Computed values

Within ωB97M-V//r2SCAN+rVV10, the reaction O-H* + SiPh(OMe)3 → O-SiPh(OMe)2* + MeOH (first ligand exchange) on hydroxylated (-111) surface of monoclinic HfO2, bearing 2.3 terminal and 2.3 bridging OH groups per square nanometre (surface supercell of 1.31 nm²) (remark: r2SCAN+rVV10 missed its lab check on barriers; a higher saddle may lie on the way; the saddle covers only a later part of the step) is found to have an activation barrier (from the start of the path) of 0.77 eV, a transition-state energy (relative to the separated reactants) of -1.76 eV, a reverse barrier (from the adsorbed products) of 1.64 eV and an overall barrier (largest rise from any state to a later one, desorption included) of 1.21 eV.
Within harmonic transition-state theory on optB88-vdW//rev-vdW-DF2, PtF5* ⟶ PtF4* + F* at the Si-terminated (011) facet of PtSi (lattice constants b < a < c) (remark: the same calculation in rev-vdW-DF2 missed its lab check on barriers; the path may rise further; only an estimate, as no saddle converged; further bonds break past the saddle) is found to have a log10 of the forward rate constant in s⁻¹ (200 °C) of 12.7, a log10 of the forward rate constant in s⁻¹ (300 °C) of 12.7, a log10 of the forward rate constant in s⁻¹ (400 °C) of 12.7 and a log10 of the backward rate constant in s⁻¹ (300 °C, per site at unit coverages) of -12.9.
the Cu vacancy on Al-terminated C2/m CuAl(110) (ideal cut, lowest-energy termination, cell with β = 125°) was studied in GGA-PBEsol (remark: the same calculation in r2SCAN missed its lab check on pure metals' adatoms; its lowest form is Al vacancy plus Al on Cu's site; a lower path may exist; a lower form of the defect may exist; may depend on the cell's size; this ideal face wouldn't be stable in equilibrium; the path runs obliquely to this direction), where its migration barrier (along [1-10]) equals 1.21 eV, its saddle-point energy relative to the unreconstructed defect (along [1-10]) equals 0.49 eV, its migration barrier (across [1-10]) equals 1.21 eV and its saddle-point energy relative to the unreconstructed defect (across [1-10]) equals 0.49 eV.
Co_Ga in wurtzite GaN (P63mc) was studied in DD-RSH-CAM (remark: less sure for a partly filled d or f shell; this method missed its lab check), where its transition level above valence band (0/-1) equals 1.74 eV and its transition level below conduction band (0/-1) equals 1.89 eV.
the formation of Si(OH)3(OP(O)(OH)2) and Ga(OH)3(H2O) from Si(OH)3(OGa(OH)2(H2O)) and H3PO4 in water (undissociated species, c = 1 mol/L, pure H2O as implicit solvent only) was studied in DLPNO-CCSD(T)/CBS//B3LYP-D4 plus ωB97M-V/SMD solvation (remark: checked against only a few measurements), where its Gibbs energy of reaction at 25 °C equals 16.2 kJ/mol.
Within ωB97X-D3(BJ), gaseous Ge(OH)(hfac)⁺ (doublet, cation of: (hexafluoroacetylacetonato)(hydroxo)germanium) is found to have a zero-point energy of 2.225 eV.
Within r2SCAN ΔSCF on r2SCAN+rVV10 geometries, a Si atom (bonded to H, and to 3 Ru of the surface) of intact adsorbed SiH2 on clean (0001) surface of ruthenium (0.99 nm⁻² coverage) (remark: its lab check passed, but had no case like this; partly dissociated, with a bond stretched by over 18%; at best metastable, as a reacted form is lower) is found to have a core-level Si 2p3/2 binding energy (from the Fermi level, calibrated to one measured line) of 99.18 eV.
Within HSE06 on r2SCAN geometries, an In atom (with a share of the trapped electrons; neighbours O at 2.09, 2.10, 2.30 and 2.31 Å; nearest metal In at 2.74 Å; 2.71 Å from the defect) at interstitial H (charge -1; as a hydroxyl; nearest metals Zn at 2.5 Å, In at 2.7 Å, In at 2.7 Å, Zn at 3.1 Å and In at 3.3 Å) in low-density a-InGaZnO4 model with ρ = 5.24 g·cm⁻³ (remark: such values missed their lab check, which had only other elements; a learned potential made the glass; it may ionize in a larger cell; metals trap two of the electrons, and in HSE06 such forms are almost never as stable as charge +1; includes a lasting rearrangement of the glass) is found to have a quadrupole coupling C_Q of ¹¹⁵In of -330 MHz and a field-gradient asymmetry η of 0.61.